[r2SCAN+U] orthorhombic MnGdGe2O7 in Cmme: heat capacity per unit mass at constant volume and 298 K = 0.428 J/(g K)
[r²SCAN] tetragonal MgAs4 in P41212: heat capacity per unit mass at constant volume and 298 K = 0.359 J/(g K)
[r²SCAN] MgGeB2O6 in C2/c: heat capacity per unit mass at constant volume and 298 K = 0.672 J/(g K)
[r2SCAN+rVV10] triclinic C8H20Cu3N2O14P4 in P-1: heat capacity per unit mass at constant volume and 298 K = 0.801 J/(g K)